{"compound": "tetragonal YCu2Si2", "space_group": "I4/mmm", "method": "r2SCAN+rVV10", "transport spin polarisation Pt (negative for minority spin) [%]": 0.0}